DFT results

Calculations on V3CoRh2 (Cmmm) with r2SCAN yield a maximum integrated spin magnetization within an atomic sphere of 1.26 μ_B. Calculations on Mg6Pd2In (Immm) with r2SCAN yield a Pd-4d N(EF) per eV per Pd atom of 0.10, an In-5s N(EF) per eV per In atom of 0.048 and an In-5p N(EF) per eV per In atom of 0.50. Calculations on Tl4Cd3F10 (I4/mmm) with r2SCAN yield an effective mass of electrons in the (001) plane of 0.60 m_e and a conduction-band effective mass along c of 3.1 m_e. With r2SCAN+rVV10 shifted to the HSE06 gap, we obtain for Bi2TeI (R-3m) a theoretical absorption onset relative to the band gap of 0.10 eV, an E_onset (direct absorption, α = 10/μm) of 0.89 eV, a direct contribution to the absorption coefficient at 589 nm of 26 per μm and an ideal solar cell efficiency for a 0.5 μm thick absorber with direct absorption only of 2.8 %. Calculations on Tm5Ni2In4 (Pbam) with r2SCAN yield a nearest-neighbour bond length d(Tm–Ni) of 2.69 Å, a nearest-neighbour bond length d(Ni–In) of 2.80 Å and a nearest-neighbour bond length d(Tm–In) of 3.10 Å. With r2SCAN+rVV10 shifted to the HSE06 gap, we obtain for ScSbS3 (P2_1/m) a theoretical absorption onset relative to the band gap of 0.72 eV, an E_onset (direct absorption, α = 10/μm) of 2.68 eV, a direct contribution to the absorption coefficient at 589 nm of 1.6 per μm and an ideal solar cell efficiency for a 0.5 μm thick absorber with direct absorption only of 13.9 %. With r2SCAN+rVV10, we obtain for NaRuBr6 (P4_2/m) a theoretical direct gap Eg^dir of 0.55 eV. Calculations on Y2Co2Cu (Immm) with r2SCAN yield a Vzz at the Y nucleus of 6.14 ×10²¹ V/m², an yttrium electric field gradient (EFG) asymmetry parameter of 0.72, a Vzz at the Co nucleus of -3.30 ×10²¹ V/m², a cobalt electric field gradient (EFG) asymmetry parameter of 0.41, a Co quadrupolar coupling constant CQ (absolute value) of 33.5 MHz and a frequency of the uppermost Co NQR line of 7.06 MHz. With r2SCAN, we obtain for Mg2Ni (I4/mcm) (remark: metallic, and in good metals electrons carry most of the heat) a Pugh's ductility index (B/G) of 2.00, a longitudinal wave velocity of 5.65 km s⁻¹, a vt of 3.10 km s⁻¹, a mean sound velocity vm of 3.45 km s⁻¹, a θ_Debye of 401 K and a minimum lattice contribution to the thermal conductivity of 1.0 W/m-K. As measured, Mg2Ni (P6222) has a Debye temperature of 420 K (Ni-site Debye temperature only, from gamma-ray scattering, nuclear resonant photon scattering). With r2SCAN, we obtain for BiSnF7 (P21/c) a valence-band hole effective mass at an angle of 6° to the reciprocal axis a* of 0.52 m_e, a hole effective mass along b of 1.4 m_e and a hole effective mass mh* at 6° from [001] of 2.5 m_e. Calculations on CrSnF4 (C2/c) with r2SCAN+U yield an electron band mass of 0.74 m_e. Calculations on Y2RuPt3Al4 (P-4m2) with r2SCAN yield a bulk modulus B0 of 138 GPa. With r2SCAN, we obtain for the 193Ir Mössbauer spectrum of MgIr2Ge2 (P4/nmm) an average isomer shift relative to Ir metal of 0.20 mm/s. Calculations on kremersite ((NH4)2FeCl5·H2O) with r2SCAN+U+rVV10 shifted to the HSE06 gap yield an E_onset (direct absorption, α = 1/μm) of 3.18 eV, a theoretical absorption onset relative to the band gap of 0.13 eV, an E_onset (direct absorption, α = 10/μm) of 3.62 eV, a direct contribution to the absorption coefficient at 589 nm of 0.00 per μm and an ideal solar cell efficiency for a 0.5 μm thick absorber with direct absorption only of 2.9 %. With HSE06, we obtain for NaLi2YAs2 (P-3m1) a theoretical direct gap Eg^dir of 2.00 eV and a theoretical band gap including spin-orbit coupling of 0.83 eV. Calculations on Th2TlH4 (I4/mcm) with r2SCAN yield an imaginary part of the interband dielectric function at 0.5 eV of 21, an imaginary part of the interband dielectric function at 0.75 eV of 20, an imaginary part of the interband dielectric function at 1 eV of 20, an imaginary part of the interband dielectric function at 1.25 eV of 22, an imaginary part of the interband dielectric function at 1.5 eV of 25 and an imaginary part of the interband dielectric function at 2 eV of 21.